Compound	System	Theory	Remark	Segregation energy relative to a substitutional site in bulk Ir (negative = favorable segregation) [eV]
F at the Σ11 (113)[1-10] symmetric tilt grain boundary in fcc Ir	substituting for Ir 1.6 Å from the boundary plane, one solute atom per 0.86 nm²	DFT (r2SCAN)	this method missed its lab check	-0.19